Computed values

- bare TiN(100) versus amorphous SiO2 with 4.1 OH per nm², initial uptake of bis(tert-butylimido)bis(dimethylamido)molybdenum after the inhibitor butylphosphonic acid (100 Pa; a layer with a one-molecule gap in each cell wherever it stays), precursor at 10 Pa: transition-state theory on r2SCAN+rVV10 (no better than guessing on published processes) (remark: this method missed its lab check on sticking probabilities; first steps on ideal surfaces, not a film's selectivity; one patch of a glass that a learned potential made; the slab has a lower form; this approach missed its lab check on selectivity; uptake on SiO2 is rough; uptake on TiN(100) may be too low) log10 of the uptake rate on TiN(100) over that on SiO2 (150 °C) -47.9, log10 of the uptake rate on TiN(100) over that on SiO2 (250 °C) -38.6, log10 of the uptake rate on TiN(100) over that on SiO2 (350 °C) -32.3
- thermal ALD of Ru on Ru(0001) from Ru(MeCp)2, then O2, then H2, doses: 10 Pa for 2 s then 100 Pa for 10 s then 100 Pa for 10 s, with 5 s purges: a mean-field microkinetic model on RPBE//rev-vdW-DF2 (worse than guessing on published processes) (remark: this model missed its lab check; the model has no sink for the precursor's carbon, so any that stays limits growth; no growth of Ru, with solid RuO2 favoured; that may be false, as this functional puts deposition too far uphill) net Ru growth per cycle (100 °C) 0.00 atoms/nm²
- cubic Si (Fd-3m, #227), cleavage along a (111) plane decorated with N interstitials, Γ_N = 1.95 nm⁻² (1 per 4 primitive 2D cells), cell charge q = 0, cleaved between atomic planes spaced by 2.36 Å: r2SCAN rigid separation energy (at a rigid opening of 0.25 Å) 0.316 J/m², rigid separation energy (at a rigid opening of 0.45 Å) 0.781 J/m², rigid separation energy (at a rigid opening of 0.65 Å) 1.262 J/m², rigid separation energy (at a rigid opening of 0.9 Å) 1.793 J/m², rigid separation energy (at a rigid opening of 1.4 Å) 2.561 J/m², rigid separation energy (at a rigid opening of 2.2 Å) 3.013 J/m²
- third transition state in the aqueous cleavage of the Ge-O bond of Ge(OH)3-OSiH3 (a cluster model of SiGe's oxide) by NH3, 3 further explicit waters, etchant at 1 mol/L, associative path; at this point: 2 H transfers: ωB97M-V/SMD//B3LYP-D4 Ge-O Wiberg bond order (bond to the leaving group) 0.42, intrinsic atomic orbital charge on the central Ge 1.65 e, intrinsic atomic orbital charge on the leaving O -0.91 e